First-principles data

α-cristobalite SiO2(101) with 4.9 single silanols per nm², O atom (in C3H9OSi; bonded to C and Si; accepting an H bond from O) of the adsorbed product of the step O-SiMe3* + H2O2 → O-SiMe2(OMe)* + H2O (earlier: SiMe3(NMe2) binds at O-H and loses NMe2 as HNMe2), coverage 0.61 per nm² by r²SCAN+rVV10 (remark: the product may have lower forms) -> length of the O–C bond 1.43 Å, length of the O–Si bond 1.66 Å, d(H···A) of the H-bond accepted from O 1.65 Å, perpendicular height above the outermost heavy atom of the adsorbate-free substrate 1.6 Å
(-111)-oriented monoclinic HfO2 after surface hydroxylation (2.3 × 10¹⁴ terminal and 2.3 × 10¹⁴ bridging OH groups/cm²), O atom (bonded to C, and to Hf of the surface) of intact adsorbed acetic acid, coverage 0.76 per nm² by r²SCAN+rVV10 (remark: at best metastable, as a reacted form is lower) -> length of the O–C bond 1.25 Å, length of the O-Hf bond to the substrate 2.18 Å, perpendicular height above the outermost heavy atom of the adsorbate-free substrate 0.4 Å